Simulation summary

Crystal & Space group & Method & X-ray linear dichroism (XLD) at the sulfur K edge [Mb] & Energy of the first S K-edge peak below the conduction band minimum (BSE) [eV] \\
\hline
(SOF3)(BF4) & R3m & BSE on r2SCAN & 1.79 & 5.9 \\
SiS$_{2}$F$_{12}$ & R$\bar{3}$ & BSE on r2SCAN & 2.20 & 7.5 \\
(SF3)(BF4) & R3 & BSE on r2SCAN & 2.16 & 7.9 \\